Computed values

According to PET-MAD-S 1.6 (machine-learned potential), In$_2$NSn in P6$_3$/mmc (remark: without LO-TO splitting) has a top optical phonon of 250 cm-1. At the PET-MAD-S 1.6 (machine-learned potential) level, HgK$_2$SiTe$_4$ in I$\bar{4}$2m (remark: without LO-TO splitting) shows a top optical phonon of 335 cm-1. At the PET-MAD-S 1.6 (machine-learned potential) level, CdK$_2$S$_4$Si in I$\bar{4}$2m (remark: without LO-TO splitting) shows a top optical phonon of 518 cm-1. At the PET-MAD-S 1.6 (machine-learned potential) level, F$_6$KTa in R$\bar{3}$m (remark: without LO-TO splitting) shows a top optical phonon of 691 cm-1. At the SevenNet-0 (machine-learned potential) level, Ir$_5$Ni in Cmmm (remark: without LO-TO splitting) shows a top optical phonon of 186 cm-1. According to MACE-MPA-0 (machine-learned potential), OSeZn$_2$ in P$\bar{4}$m2 (remark: without LO-TO splitting) has a top optical phonon of 381 cm-1. At the DFT (PBEsol) level, CdPbSe$_2$ in P4/mmm (remark: without LO-TO splitting) shows a top optical phonon of 136 cm-1. At the AM05 level, As$_3$Be$_4$Rb in P4/mmm (remark: without LO-TO splitting) shows a top optical phonon of 553 cm-1.